1. aminated monoclinic HfO2(001), with 3.8 bridging NH2 and 3.8 bridging OH per nm², reaction Mo(CO)6 → Mo(CO)5* + CO, 1.06 nm² cell, gas at 10 Pa: transition-state theory on optB88-vdW//r²SCAN+rVV10 (remark: r2SCAN+rVV10 missed its lab check on sticking probabilities; the slab has a lower form) Arrhenius activation energy of the reaction from the adsorbed state at 250 °C 1.28 eV, log10 of the rate constant from the adsorbed state in s⁻¹ at 250 °C 0.6, log10 of the backward rate constant (s⁻¹) at 250 °C 8.6, log10 of the reaction probability at 250 °C -11.0
2. Cu2O(100) terminated by 5.6 bridging OH per nm² (native Cu oxide model) with the chemisorbed product of WCl5 at O-H*, namely O-WCl4*, after HCl is eliminated, reaction WCl4* + H2 → WHCl3* + HCl, supercell area 1.43 nm², p_gas = 10 Pa: transition-state theory on HSE06-D3(BJ)//r²SCAN+rVV10 (remark: not checked against measurements) Arrhenius activation energy of the reaction from the adsorbed state at 250 °C 1.13 eV, log10 of the rate constant from the adsorbed state in s⁻¹ at 250 °C 2.3, log10 of the backward rate constant (s⁻¹) at 250 °C 8.0, E_A (Arrhenius) for volatile product desorption at 250 °C 0.35 eV, lg(k_des/s⁻¹) for gaseous product desorption, T = 250 °C 11.5, log10 of the reaction probability at 250 °C -13.5